Ti2CN4 (Pnma) by r2SCAN+rVV10 => density 4.11 g/cm³, energy above competing phases 92 meV/atom, cohesive energy 6.35 eV/atom